- a-InGaZnO$_4$ cooled at a rate of 270 × 10¹² K/s, O atom (neighbours Ga at 1.82 Å (which has 4 O), In at 2.14 Å (5 O), In at 2.20 Å (6 O)), defect-free, quenched sample 4: HSE06 ΔSCF on r2SCAN geometries (remark: not checked against measurements; a learned potential made the glass) core-level O 1s binding-energy shift (relative to its element's mean in the defect-free film) -0.44 eV